{"formula": "Li5Mg2N3", "sg": "R-3m", "xc": "r2SCAN", "quadrupole resonance frequency of ⁷Li [MHz]": 0.377, "quadrupole coupling of ⁷Li [MHz]": 0.753}
{"formula": "Li7N2H", "sg": "R-3m", "xc": "r2SCAN", "quadrupole resonance frequency of ⁷Li [MHz]": 0.347, "quadrupole coupling of ⁷Li [MHz]": 0.694}
{"formula": "orthorhombic LiCa₂NF₂", "sg": "Immm, no. 71", "xc": "r2SCAN", "quadrupole resonance frequency of ⁷Li [MHz]": 0.336, "quadrupole coupling of ⁷Li [MHz]": 0.671}